Within PBEsol, manganese replacing iron in tetragonal Fe1 Nb1 Rh6 (#123) (1 in 4) is found to have a substitutional energy of -0.2 eV.
The (100) surface of ZrPdSn (Pnma) (13.0 Å film) was studied in MACE-MPA-0 (machine-learned potential) (remark: doubtful), where its surface formation energy equals 1.4 J m⁻².
A neutral phosphorus antisite on the indium site (site 1 of 7) in orthorhombic As4 In7 N2 P1 (#44) (28-atom cell, from the pure elements) was studied in HSE06 (remark: doubtful: it includes the strain energy of another functional's geometry), where its formation energy equals 0.5 eV.
As substituting for Se (next to 1 Cr, 3 Na and 2 Sc) in Na2ScCrSe4 (P2/m) (1 in 16) was studied in r2SCAN+rVV10, where its total spin moment per cell equals 11 Bohr magnetons and its largest local magnetic moment (spin contribution) equals 3.064 Bohr magnetons.
a (0001)-oriented rhombohedral Co3 Fe4 surface (#166) (17.0 Å film) was studied in PBEsol, where its largest local magnetic moment (spin contribution) equals 2.985 Bohr magnetons.
Tellurium replacing iodine (site 1 of 4) in monoclinic Al1 I4 Tl1 (#14) (1 in 16) was studied in LDA, where its computed largest energy gap near the Fermi level equals 2.081 eV and its computed HOMO-LUMO gap equals 0.503 eV.
Within PBEsol, a (110)-oriented cubic As1 Mn2 V1 surface (#225) (4.0 Å film) (remark: doubtful) is found to have an electronic DOS in a window of about ±0.2 eV centered on the Fermi energy of 0.999 states/eV per atom, a spin polarisation in the vicinity of the Fermi level of -34.50 % and a largest local magnetic moment (spin contribution) of 1.625 Bohr magnetons.
A neutral germanium vacancy (5-fold site) in tetragonal Ba1 Ge3 Mg4 (#123) (32-atom cell) was studied in BEEF-vdW, where its electronic DOS in a window of about ±0.4 eV centered on the Fermi energy equals 0.192 states/eV per atom.
Within optB86b-vdW, Sc substituting for Ni in B2 NiAl (Pm-3m) (1 in 16) is found to have an electronic DOS in a window of about ±0.4 eV centered on the Fermi energy of 0.496 states/eV per atom.
Within r2SCAN, tin replacing gallium in tetragonal ordered In0.5Ga0.25Al0.25As (#121) (1 in 5) is found to have a computed largest energy gap near the Fermi level of 0.601 eV and a computed HOMO-LUMO gap of 0.000 eV.
Within PET-OMat-S (machine-learned potential), rhombohedral As3 B5 P1 Sb1 (#160) (remark: without LO-TO splitting) is found to have a highest-frequency Γ mode without LO–TO splitting of 750 cm^-1.
A (110) surface slab of Fe3 Mn1 Pd1 Pt1 (about 8 Å thick (on the ordered crystal's own axes), with Ni for the outermost Mn) was studied in PBEsol (remark: doubtful), where its electronic DOS in a window of about ±0.2 eV centered on the Fermi energy equals 1.110 states/eV per atom and its spin polarisation in the vicinity of the Fermi level equals -44.63 %.
Within r2SCAN+D4, a neutral arsenic vacancy (site 3 of 3) in orthorhombic Al7 As5 P2 (#44) (28-atom cell) is found to have a total spin moment per cell of 1 Bohr magnetons and a largest local magnetic moment (spin contribution) of 0.101 Bohr magnetons.
Tin replacing bismuth (site 2 of 3) in monoclinic Bi3 Sb1 Te6 (#11) (1 in 12) was studied in r2SCAN, where its a equals 13.16 Å, its b-axis lattice constant equals 4.368 Å, its unit cell dimension c equals 13.55 Å, its mean dopant-site bond length (CN = 6) equals 3.111 Å and its atomic volume change ΔΩ/Ω_0 equals -0.904 %.
A neutral iridium vacancy (site 2 of 3) in rhombohedral Ir2 K3 O6 (#148) (44-atom cell, from the pure elements) was studied in PET-OMat-S (machine-learned potential), where its formation energy equals 2.4 eV.
A sheet of MnCr2O8 (P-3) (2 layers) was studied in HISS, where its m_e* equals 3.37 m₀.
Within r2SCAN+rVV10, CoPd2Pt2Ni4 (Imm2) is found to have an electronic DOS in a window of about ±0.4 eV centered on the Fermi energy of 0.945 states/eV per atom, a spin polarisation in the vicinity of the Fermi level of -63.88 % and a largest local magnetic moment (spin contribution) of 2.204 Bohr magnetons.
Within HSE06, a neutral silver antisite on the bismuth site in monoclinic Ag1 Bi1 Zn1 (#12) (24-atom cell, from the pure elements) (remark: doubtful: it includes the strain energy of another functional's geometry) is found to have a formation energy of 0.2 eV.
orthorhombic Co2 Pt1 (#62) was studied in r2SCAN, where its a equals 5.190 Å, its b-axis lattice constant equals 3.745 Å and its unit cell dimension c equals 7.741 Å.
Within r2SCAN+D3(BJ), bismuth replacing titanium in 1T-TiTe2 (#164) (1 in 9) is found to have an electronic DOS in a window of about ±0.4 eV centered on the Fermi energy of 0.420 states/eV per atom.
Within r2SCAN, As substituting for P (8-fold site) in Sr2HgP2 (Cmc21) (1 in 12) is found to have an a of 4.348 Å, a b-axis lattice constant of 16.63 Å, a unit cell dimension c of 7.517 Å, a mean dopant-site bond length (CN = 8) of 3.107 Å and an atomic volume change ΔΩ/Ω_0 of 0.593 %.
Ni substituting for Pd (next to 4 Mg and 8 Pd) in MgCoPd6 (P4/mmm) (1 in 24) was studied in HSE06, where its electronic DOS in a window of about ±0.4 eV centered on the Fermi energy equals 0.497 states/eV per atom, its spin polarisation in the vicinity of the Fermi level equals -38.41 %, its total spin moment per cell equals 15.75 Bohr magnetons and its largest local magnetic moment (spin contribution) equals 2.564 Bohr magnetons.
Within HSE06+D3, a two-dimensional crystal of monoclinic Pd1 Se4 Sn1 (#12) (4 layers) is found to have a cleaving energy of 0.3 J m⁻².
Within r2SCAN, tetragonal Ag1 Ca3 Pd2 (#123) is found to have an a of 3.549 Å, a unit cell dimension c of 10.81 Å, a mass density of 5.379 g/cm³, a mean nearest-neighbor separation of 3.058 Å and a min. internuclear distance of 3.026 Å.